{"formula": "In3Ga2N2Sb3", "sg": "C2, monoclinic", "xc": "r2SCAN meta-GGA", "unit cell dimension a [Å]": 12.66, "b-axis lattice constant [Å]": 5.778, "unit cell dimension c [Å]": 8.881, "D_calc [g/cc]": 6.218, "mean nearest-neighbor separation [Å]": 2.245, "lattice angle β of the conventional cell [°]": 133.8}
{"formula": "ordered MoS0.75Te1.25", "sg": "P1, triclinic", "case": "I on the S site (site 1 of 3), 1-in-6 replacement", "xc": "r2SCAN+rVV10", "unit cell dimension a [Å]": 3.431, "b-axis lattice constant [Å]": 5.931, "unit cell dimension c [Å]": 14.13, "⟨dNN⟩ (dopant site, 3-fold coordination) [Å]": 2.797, "lattice volume change on a per-atom basis [%]": 2.735}